DFT results

Calculations on the RuIr(101̄1) surface (R3̄m) (4.7 Å slab) with PET-OMat-S (machine-learned potential) yield a surface energy γ of 2.67 J m⁻².

With PW91, we obtain for the In₂AlP₂As(112̄0) surface (P3m1) (4.2 Å slab) (remark: doubtful: it includes the strain energy of another functional's geometry) a surface energy γ of 0.54 J m⁻².

With revPBE, we obtain for the (110) facet of NbP (niobium phosphide) (I4₁md) (8.2 Å slab) (remark: doubtful: it includes the strain energy of another functional's geometry) a surface energy γ of 2.01 J m⁻².

With MACE-MPA-0+D3(BJ) (machine-learned potential), we obtain for the (11-20) surface of Mg2LaTaO6 (R-3) (8.4 Å film) a surface energy γ of 1.14 J m⁻².

With PET-OMAD-S (machine-learned potential), we obtain for the TiMoC(112̄0) surface (P3m1) (7.5 Å slab) a surface energy γ of 3.34 J m⁻².

With DFT-LDA, we obtain for the WMoSi₄(100) surface (Cmmm) (4.5 Å slab) a surface energy γ of 2.54 J m⁻².

With revPBE, we obtain for the (10-10) surface of wurtzite GaN (P63mc) (5.6 Å film) (remark: doubtful: it includes the strain energy of another functional's geometry) a surface energy γ of 1.41 J m⁻².

Calculations on the CaCdF₄(100) surface (Pmmn) (7.8 Å slab) with PBE+D3 (remark: doubtful: it includes the strain energy of another functional's geometry) yield a surface energy γ of 0.70 J m⁻².

With PBEsol+D3(BJ), we obtain for the SrCaGe(001) surface (Pnma) (9.2 Å slab) (remark: doubtful: it includes the strain energy of another functional's geometry) a surface energy γ of 1.01 J m⁻².

Calculations on the (11-20) surface of MnFeNi (P3m1) (3.6 Å film) with DFT (PBEsol) (remark: doubtful) yield a surface energy γ of 3.26 J m⁻².

With PET-OMAD-S (machine-learned potential), we obtain for the In₃PAsSb(010) surface (Cm) (4.4 Å slab) a surface energy γ of 0.45 J m⁻².

Calculations on the (110) surface of PtNiSi2 (P4mm) (4.6 Å film) with DFT (PBE) yield a surface energy γ of 0.81 J m⁻².

Calculations on the MnFe₃(010) surface (C2/m) (4.8 Å slab) with MEAM (force field) yield a surface energy γ of 2.08 J m⁻².

Calculations on the Mn₂Fe₃(010) surface (Fmmm) (7.8 Å slab) with MEAM (force field) yield a surface energy γ of 2.00 J m⁻².

Calculations on the (101) facet of Fe₂B (diiron boride) (I4/mcm) (6.4 Å slab) with PET-OMat-S (machine-learned potential) yield a surface energy γ of 2.74 J m⁻².

Calculations on the cubic boron arsenide(110) surface (F4̄3m) (5.1 Å slab) with DFT (PBE) yield a surface energy γ of 1.49 J m⁻².